[GGA-PBEsol] Ag2InO4 (I4_1/a): V/N = 11.9 Å3/atom
[r²SCAN+D3(BJ)] TiPt2S3Se3 (P3m1): V/N = 20.5 Å3/atom
[TPSS] hcp Ta (P63/mmc) (remark: doubtful: it includes the strain energy of another functional's geometry): E − E(Pm-3n) = 259.7 meV atom⁻¹
[r²SCAN] Sr3SiO (Pnma): harmonic mean of the directional hole effective masses = 0.208 mₑ